[optB88-vdW//r²SCAN+rVV10] clean W(110) surface, reaction [C5H4N]* + Hf(NEtMe)4 → NEtMe* + [C5H4N]Hf(NEtMe)3* (Hf(NEtMe)4 = tetrakis(ethylmethylamido)hafnium) at a full inhibitor layer of pyridine (bound by pyridine → C5H4N* + ½ H2; 4.7 per nm²), simulation cell cross-section 1.48 nm² (remark: not checked against measurements; a structure isn't fully relaxed; from a constrained structure, not a true saddle): saddle-point energy relative to the isolated reactants = 5.93 eV, E_a from the adsorbed state = 6.87 eV
[r²SCAN+rVV10] clean Ru(0001) surface, reaction Hf(NMe2)4 → Hf(NMe2)3* + NMe2* (Hf(NMe2)4 = tetrakis(dimethylamido)hafnium) at a full inhibitor layer of ethanethiol (bound by EtSH → C2H5S* + ½ H2; 6.3 per nm²), simulation cell cross-section 1.57 nm² (remark: not checked against measurements; a structure isn't fully relaxed; from a constrained structure, not a true saddle): saddle-point energy relative to the isolated reactants = 4.12 eV, E_a from the adsorbed state = 4.81 eV, ΔE‡ shift of the TS level by the inhibitor (inhibited − uninhibited, best site on each) = 7.31 eV
[rev-vdW-DF2//r²SCAN+rVV10] amorphous SiO2 film surface with an areal OH density of 4.1/nm², reaction O-H* + HfCp2Me2 → O-Hf(C5H5)2Me* + CH4 (HfCp2Me2 = bis(cyclopentadienyl)dimethylhafnium) at a full inhibitor layer of bis(dimethylamino)dimethylsilane (bound by SiMe2(NMe2)2 + H* → SiC4H12N* + C2H7N; 2.1 per nm²), simulation cell cross-section 1.45 nm² (remark: not checked against measurements; one patch of a glass that a learned potential made; the slab has a lower form): saddle-point energy relative to the isolated reactants = 0.83 eV, E_a from the adsorbed state = 1.63 eV, ΔE‡ shift of the TS level by the inhibitor (inhibited − uninhibited, best site on each) = 1.56 eV, ΔE, separated reactants → adsorbed products = -0.74 eV, reaction energy including product desorption, relative to the separated reactants = -1.41 eV
[r²SCAN+rVV10] amorphous Si3N4 with 4.3 NH2 and 4.3 NH per nm², reaction RuO4 → RuO4* (in which the surface's Si-N bond parts) at a full inhibitor layer of hexafluoroacetylacetone (enol) (bound by Hhfac + NH2* → C5HO2F6* + NH3; 1.7 per nm²), 1.16 nm² cell (remark: not checked against measurements; a structure isn't fully relaxed; from a constrained structure, not a true saddle; its edge-sharing tetrahedra may be unusually reactive; one patch of a glass that a learned potential made; the slab has a lower form): saddle-point energy relative to the isolated reactants = 2.38 eV, E_a from the adsorbed state = 2.87 eV, ΔE‡ shift of the TS level by the inhibitor (inhibited − uninhibited, best site on each) = 1.98 eV